First-principles data

## Si₂N₂O [#36], C_N–P_Si center, charge -1, spin 1/2, about C1 symmetry, nucleus: N with 2 Si at 1.68 to 1.70 Å and 1 P at 1.86 Å, 1.86 Å from the atom with the most spin
r2SCAN on HSE06 geometries results
remark: this charge is never the stable one; in a test radical the isotropic part was over 25% off the all-electron value
isotropic ¹⁴N hyperfine coupling a: 85.1 MHz
axial ¹⁴N hyperfine coupling b (A∥ = a + 2b): 8.83 MHz

## AlN, Sb_N, charge +2, spin 1, about Cs symmetry, nucleus: N with 4 Al at 1.87 to 1.91 Å, 2.99 Å from the atom with the most spin, mean of 2 alike
r2SCAN on HSE06 geometries results
remark: in a test radical the isotropic part was over 25% off the all-electron value
isotropic ¹⁴N hyperfine coupling a: 10.8 MHz
axial ¹⁴N hyperfine coupling b (A∥ = a + 2b): 3.21 MHz